1. BeSiAs2 in Amm2: MS1 average electron effective mass 0.27 m0
2. InGeS3 in C2/m, No. 12, P = 0.5 GPa: mBJ average electron effective mass 0.37 m0
3. C10H8N2Te2 in P2_1/c, No. 14: r2SCAN+D3(BJ) average electron effective mass 1.93 m0
4. indium vanadate-III, +3% (001) biaxial strain: r2SCAN (remark: doubtful) average electron effective mass 2.14 m0
5. Li2TiBr6 in P-31m, No. 162: rev-vdW-DF2 (remark: doubtful) average electron effective mass 3.02 m0
6. Sr2CaZr3O9 in Pm, No. 6: PBEsol average electron effective mass 0.74 m0
7. C20H10N2 in P-1, No. 2, P = 6 GPa: rVV10 (remark: doubtful: the cell isn't fully relaxed) average electron effective mass 1.96 m0
8. beta-acetonitrile (MeCN), P = 2 GPa: GLLB-SC average electron effective mass 1.25 m0
9. W2S3Se in Cm, No. 8, +1.2% (100) biaxial strain: r2SCAN+D3(BJ) (remark: doubtful) average electron effective mass 0.46 m0
10. Sn3GeO8 in Pmmm, +0.5% biaxial strain in the (010) plane: r2SCAN average electron effective mass 0.21 m0
11. hydrogen bromide phase III, +2.4% (001) biaxial strain: PBEsol+D3(BJ) average electron effective mass 0.37 m0
12. C4H12Cl2PtS2 in P2_1/c, No. 14, P = 0.5 GPa: vdW-DF-C09 average electron effective mass 1.39 m0